Calculations on the reaction Zr-O + H2 → Zr-H + H-O of one molecule with one Zr-O bond in amorphous-phase Zr2Al2O7 (single 2.12 Å bond chosen for low E_TS, 6 O around the attacked Zr, 2 Al and 1 Zr around the leaving O, whose other bonds make 108° and 130° with this one) with PBE0-D3(BJ) on r2SCAN+rVV10 geometries (remark: a learned potential made the glass) yield a calculated electronic gap of the cell at k = 0 before the gas molecule enters of 6.20 eV and a calculated cell bandgap at the Γ point with the molecule adjacent, prior to reaction of 6.19 eV.